First-principles data

r2SCAN predicts that B2 Hf1 Rh5 Y2 in P4/mbm has a nearest neighbours (Rh–B) of 2.25 Å, a nearest neighbours (Hf–Rh) of 2.78 Å and a nearest neighbours (Y–B) of 2.80 Å. r2SCAN+rVV10 gives KRuH2Cl8 in P-1 a nearest neighbours (H–Cl) of 1.31 Å, a nearest neighbours (Ru–Cl) of 2.28 Å and a nearest neighbours (K–Cl) of 3.36 Å. r2SCAN gives As1 Hf1 K1 O5 in C2/c a nearest neighbours (As–O) of 1.69 Å, a nearest neighbours (Hf–O) of 1.99 Å and a nearest neighbours (K–O) of 2.51 Å. r2SCAN gives Ag1 Pd2 S3 in P-3m1 a nearest neighbours (Pd–S) of 2.33 Å and a nearest neighbours (Ag–S) of 2.77 Å. r2SCAN predicts that Na6Nb8O15(PO4)5 in R32 has a nearest neighbours (P–O) of 1.50 Å, a nearest neighbours (Nb–O) of 1.87 Å and a nearest neighbours (Na–O) of 2.36 Å. r2SCAN predicts that yttrium pentaborate (YB5O9) in P2_1/c has a nearest neighbours (B–O) of 1.36 Å and a nearest neighbours (Y–O) of 2.29 Å. r2SCAN gives SrRhZn11 in C2/m a nearest neighbours (Rh–Zn) of 2.53 Å, a nearest neighbours (Zn–Zn) of 2.53 Å and a nearest neighbours (Sr–Zn) of 3.21 Å. r2SCAN gives Hf1 N2 O1 Ti1 in I4mm a nearest neighbours (Ti–O) of 1.78 Å, a nearest neighbours (Hf–O) of 1.97 Å and a nearest neighbours (Ti–N) of 2.05 Å. r2SCAN+U+rVV10 gives Br5 Cl1 K2 Mo1 in C2 a nearest neighbours (Mo–Cl) of 2.37 Å, a nearest neighbours (Mo–Br) of 2.53 Å and a nearest neighbours (K–Br) of 3.40 Å. r2SCAN gives Cd1 Cs2 F6 Rb1 in Fm-3m a nearest neighbours (Cd–F) of 2.13 Å, a nearest neighbours (Rb–F) of 2.61 Å and a nearest neighbours (Cs–F) of 3.36 Å. r2SCAN gives In3 Pd7 Pt2 in Fmmm a nearest neighbours (Pd–Pt) of 2.79 Å, a nearest neighbours (Pd–In) of 2.80 Å and a nearest neighbours (Pd–Pd) of 2.80 Å. r2SCAN predicts that LaRh3B2 in P6/mmm has a nearest neighbours (Rh–B) of 2.23 Å and a nearest neighbours (La–La) of 3.13 Å. r2SCAN+U gives Mn2 O24 P6 Sb1 V3 in P1 a nearest neighbours (P–O) of 1.49 Å, a nearest neighbours (V–O) of 1.92 Å, a nearest neighbours (Sb–O) of 1.93 Å and a nearest neighbours (Mn–O) of 2.15 Å. r2SCAN gives Ni2 Zn1 in P-3m1 a nearest neighbours (Ni–Zn) of 2.40 Å and a nearest neighbours (Ni–Ni) of 2.44 Å. r2SCAN+U+rVV10 predicts that Rb2FeSnCl6 in Immm has a nearest neighbours (Fe–Cl) of 2.46 Å, a nearest neighbours (Sn–Cl) of 2.75 Å and a nearest neighbours (Rb–Cl) of 3.67 Å. r2SCAN predicts that C6 Cs2 Ir1 Li1 N6 in Fm-3m has a nearest neighbours (C–N) of 1.16 Å, a nearest neighbours (Ir–C) of 2.01 Å, a nearest neighbours (Li–N) of 2.19 Å and a nearest neighbours (Cs–N) of 3.82 Å.